{"compound": "Si: silicon with 1 B and 1 H added, and 3 Si removed, structure 3a16ed", "method": "r2SCAN", "energy from the start [eV]": -1.85}
{"compound": "InP: InP with 1 P, 1 Si, 1 Zn and 1 H added, and 2 In removed, structure b08dfa", "method": "r2SCAN", "energy from the start [eV]": -3.44}
{"compound": "HfO2: monoclinic HfO2 with 1 C and 1 F added, and 3 O removed, in charge state −1, structure 30e0c3", "method": "PBEsol", "energy from the start [eV]": -0.29}
{"compound": "SiO2: α-quartz with 3 C and 1 H added, and 3 Si removed, in charge state +1, structure 82fa89", "method": "PBEsol", "energy from the start [eV]": -10.52}